Calculated properties

Task: estimate the HSE06, on the structure from r²SCAN+rVV10, of the electrons alone, at long wavelengths result for α-NaFeO2-type SrHfN₂ in #166.
Answer: birefringence Δn calculated with HSE06 0.152 and n_HSE06 2.733